We ran HSE06 on B substituting for C in Ba3RhC3N3 (P63/m) (1 in 12) (remark: doubtful: it includes the strain energy of another functional's geometry) and found that its substitution energy is -0.37 eV.
We ran HSE06 on the Br_B defect in CrB-type BNi (1 of 12 replaced) and found that its substitution energy is 6.89 eV.
When the In_Ag defect (10-fold site) in Ag8Ga4Sr (P-1) (1 of 16 replaced) is calculated with OFR2 (remark: doubtful: it includes the strain energy of another functional's geometry), the substitution energy is 0.24 eV.
We ran r²SCAN+D3(BJ)-ATM on a vanadium substitutional on hafnium (site 2 of 3) in Hf3S5Se3Zr (P3m1) (1 of 9 replaced) and found that its substitution energy is 3.10 eV.
When the Al_Cd defect (site 1 of 3) in Cd3Hg3MgS7 (P1) (1 of 6 replaced) is calculated with r²SCAN-L (remark: doubtful: it includes the strain energy of another functional's geometry), the substitution energy is -0.59 eV.
We ran r²SCAN+rVV10 on the Cr_Cu defect (2-fold site) in Cu4O3 (I41/amd) (1 of 16 replaced) and found that its substitution energy is -0.23 eV.
We ran MACE-MPA-0 (machine-learned potential) on the Ge_W defect in hP12-B2W (1 of 16 replaced) and found that its substitution energy is 3.94 eV.
When the As_Te defect in Cu2Se2SiTe2Zn (C2) (1 of 12 replaced) is calculated with PBEsol, the substitution energy is 0.45 eV.
When Sb substituting for Sn (next to 3 Ge and 1 Si) in Sn2Ge7Si7 (Pm) (1 in 4) is calculated with r²SCAN, the substitution energy is 0.50 eV.
When Cr substituting for Ti in HfTi2N (Cmmm) (1 in 18) is calculated with r²SCAN, the substitution energy is 1.54 eV.
When the O_N defect (site 2 of 3) in Hf3N6TiZr2 (P-3m1) (1 of 24 replaced) is calculated with SevenNet-l3i5 (machine-learned potential), the substitution energy is -1.08 eV.
We ran PBEsol on the Hf_Sc defect (next to 2 In and 10 Sc) in InSc7 (Fm-3m) (1 of 28 replaced) and found that its substitution energy is 0.18 eV.
We ran r²SCAN+D3(BJ) on the P_Te defect (6-fold site) in δ-Sb2Te (1 of 12 replaced) and found that its substitution energy is 0.69 eV.
We ran PET-OMat-S (machine-learned potential) on Ge substituting for Sb (6-fold site) in InSb-IV (Cmcm) (1 in 12) and found that its substitution energy is 0.47 eV.
When the Bi_Ca defect in CaO4Ti2 (Cmcm) (1 of 6 replaced) is calculated with PBEsol, the substitution energy is 6.42 eV.
When Sb substituting for Ge in KGeH3 (P21/m) (1 in 6) is calculated with PBEsol (remark: doubtful), the substitution energy is 1.65 eV.
When the In_V defect in scheelite-type O4VY (1 of 4 replaced) is calculated with r²SCAN, the substitution energy is 7.88 eV.
When Nb substituting for Ta in Zr2TaMoC4 (P1) (1 in 4) is calculated with BLYP (remark: doubtful: it includes the strain energy of another functional's geometry), the substitution energy is 0.12 eV.
We ran r²SCAN+rVV10 on Mo substituting for Si in MgCu2SiS4 (Pmn21) (1 in 4) and found that its substitution energy is 1.47 eV.
When the O_Al defect in C54 Al2Ru (1 of 16 replaced) is calculated with r²SCAN, the substitution energy is 1.97 eV.
When Al substituting for Ge (site 7 of 7) in Ge7Si (Pm) (1 in 28) is calculated with HSE06, the substitution energy is 0.47 eV.
We ran PBEsol on the Rh_Si defect in sinoite (N2OSi2) (1 of 12 replaced) and found that its substitution energy is 7.75 eV.
We ran WC on the In_Sn defect in PSbSnZn (I212121) (1 of 8 replaced) (remark: doubtful: it includes the strain energy of another functional's geometry) and found that its substitution energy is -0.10 eV.
We ran HSE06 on the Ga_Sb defect in La2Sb2Y (P4/mbm) (1 of 16 replaced) and found that its substitution energy is 1.33 eV.
We ran HSE06 on Mg substituting for Pt in Ti3Pt (Pm-3n) (1 in 8) (remark: doubtful: it includes the strain energy of another functional's geometry) and found that its substitution energy is 3.74 eV.
We ran r²SCAN+SOC on the Ag_Au defect in AuC2K (P4/mmm) (1 of 8 replaced) and found that its substitution energy is 0.78 eV.
When the Mg_In defect (next to 2 As and 2 P) in As3Ga4In2P3 (P1) (1 of 4 replaced) is calculated with PET-OMAD-S (machine-learned potential), the substitution energy is -0.06 eV.
We ran PBEsol on the Mn_Mo defect in AlCoMoTi (F-43m) (1 of 8 replaced) and found that its substitution energy is -0.67 eV.
We ran PBEsol on the Zn_In defect (site 1 of 4) in Al3As6In4Sb (Cm) (1 of 12 replaced) and found that its substitution energy is 0.44 eV.
We ran PET-MAD-S 1.6 (machine-learned potential) on V substituting for Ti (next to 5 C and 1 N) in TiHfCN (P4mm) (1 in 12) and found that its substitution energy is 1.36 eV.
We ran r²SCAN+SOC on the Ta_Zr defect in ClI2Zr (Ama2) (1 of 8 replaced) (remark: doubtful: it includes the strain energy of another functional's geometry) and found that its substitution energy is 2.95 eV.
We ran LDA on the Sb_As defect in WZ AsGa (1 of 24 replaced) (remark: doubtful: it includes the strain energy of another functional's geometry) and found that its substitution energy is 0.60 eV.